DFT results

[rev-vdW-DF2] SnGeS2Se2 [P21/m], nanosheet, 4 monolayers: orientationally averaged effective hole mass (harmonic average) = 0.421 m_0
[r²SCAN] Nb2O5 [Pbam] (remark: doubtful): orientationally averaged effective hole mass (harmonic average) = 4.325 m_0
[LAK] BeCd3Te2Se2 [Cmm2] (remark: doubtful): orientationally averaged effective hole mass (harmonic average) = 0.634 m_0
[rVV10] As2OS2 [P1], nanosheet, 2 monolayers: orientationally averaged effective hole mass (harmonic average) = 2.829 m_0
[r2SCAN+D3(BJ)] AsSeCl [P3m1], nanosheet, 1-layer-thick film: orientationally averaged effective hole mass (harmonic average) = 0.765 m_0
[rSCAN] HfSnO4 [I41/amd] (remark: doubtful): orientationally averaged effective hole mass (harmonic average) = 1.653 m_0
[PBEsol] CsKMnCl4Br2 [I-4m2] (remark: doubtful): orientationally averaged effective hole mass (harmonic average) = 1.257 m_0
[PBEsol] Sc2InAlN4 [P4/mmm]: orientationally averaged effective hole mass (harmonic average) = 0.290 m_0, VRH shear modulus G = 139.2 GPa, E_VRH = 339.2 GPa, elastic constant C11 = 418.2 GPa, elastic constant C12 = 74.41 GPa
[r²SCAN] Cs4H2FBr [Pmmm] (remark: doubtful): orientationally averaged effective hole mass (harmonic average) = 0.911 m_0
[r2SCAN+D3(BJ)-ATM+SOC] InAl2PSb2 [Imm2]: orientationally averaged effective hole mass (harmonic average) = 0.184 m_0
[PBEsol] Ca3Al2O6 [I4/mmm]: orientationally averaged effective hole mass (harmonic average) = 1.011 m_0, VRH shear modulus G = 74.94 GPa, E_VRH = 191.6 GPa, elastic constant C11 = 221.3 GPa, elastic constant C12 = 167.9 GPa [measured: Ca3Al2O6 (Pa-3): Young's modulus 145 GPa]
[WC] MgCdHf2Ti2O10 [Cm]: orientationally averaged effective hole mass (harmonic average) = 4.393 m_0
[HSE06] Cd2SnSe3S [P1]: orientationally averaged effective hole mass (harmonic average) = 0.393 m_0, mixing energy relative to Cd2SnSe4 and Cd2SnS4 in the I-4 structure = 1.936 meV per atom
[rVV10] Hf3Pt2Se10 [C2/m], nanosheet, 2 monolayers: orientationally averaged effective hole mass (harmonic average) = 0.415 m_0
[PBEsol] RbInBr2 [C2/c]: orientationally averaged effective hole mass (harmonic average) = 0.499 m_0, VRH shear modulus G = 3.40 GPa, E_VRH = 9.28 GPa, largest normal-mode wavenumber at the simulation cell's Brillouin-zone center = 100.3 cm-1, VRH Poisson's ratio = 0.367, longitudinal wave speed cL in a polycrystal = 2.002 km s⁻¹
[rVV10] GaAlSeS [P3m1], sheet, 2 layers: orientationally averaged effective hole mass (harmonic average) = 3.139 m_0
[HISS+SOC] Cs2PbF6 [P-3m1] (remark: doubtful): orientationally averaged effective hole mass (harmonic average) = 4.647 m_0
[r²SCAN] Au4In4Te7Se [Cm]: orientationally averaged effective hole mass (harmonic average) = 0.416 m_0, mixing energy relative to AuInTe2 and AuInSe2 in the I-42m structure = 3.369 meV per atom
[PBEsol] CsBrF2 [P63/mmc] (remark: doubtful): orientationally averaged effective hole mass (harmonic average) = 3.241 m_0
[r2SCAN+D3(BJ)] SbSeCl [C2/m], sheet, 4 layers: orientationally averaged effective hole mass (harmonic average) = 0.596 m_0
[HISS] Rb4KF5 [I4/m] (remark: doubtful): orientationally averaged effective hole mass (harmonic average) = 2.682 m_0
[SCAN] Bi3Sb3S4Te5 [P1]: orientationally averaged effective hole mass (harmonic average) = 0.271 m_0
[HSE06] Zn3HgS3Te [Amm2]: orientationally averaged effective hole mass (harmonic average) = 0.312 m_0
[r²SCAN] Ba4As2S [Fd-3m]: orientationally averaged effective hole mass (harmonic average) = 1.654 m_0
[r²SCAN] ZrGe2O6 [P-31m]: orientationally averaged effective hole mass (harmonic average) = 1.918 m_0
[rev-vdW-DF2] InGaAl2S4Se2 [Cm]: orientationally averaged effective hole mass (harmonic average) = 0.779 m_0, mixing energy relative to InAlS2Se and GaAlS2Se in the Cmc21 structure = 4.992 meV per atom
[PBEsol] Cs4KCuBi2 [R-3m] (remark: doubtful: the gap is so narrow that the bands may be inverted): orientationally averaged effective hole mass (harmonic average) = 0.891 m_0
[MS0] InSbO3 [R-3], nanosheet, 1-layer-thick film: orientationally averaged effective hole mass (harmonic average) = 1.867 m_0
[PBEsol] lanarkite (Pb2SO5) (remark: doubtful): orientationally averaged effective hole mass (harmonic average) = 1.775 m_0
[PBEsol] Cu2ZnCdGa2S6 [P1]: orientationally averaged effective hole mass (harmonic average) = 0.318 m_0, VRH shear modulus G = 31.75 GPa, E_VRH = 84.04 GPa, largest normal-mode wavenumber at the simulation cell's Brillouin-zone center = 366.5 cm-1, mixing energy relative to CuCdGaS3 and CuZnGaS3 in the Cm structure = -1.489 meV per atom, VRH Poisson's ratio = 0.324
[LDA] SnGe3Se3Te [R3m] (remark: doubtful: the gap is so narrow that the bands may be inverted): orientationally averaged effective hole mass (harmonic average) = 0.395 m_0
[r2SCAN+D3(BJ)] InGa3AlSb5 [Cm]: orientationally averaged effective hole mass (harmonic average) = 0.084 m_0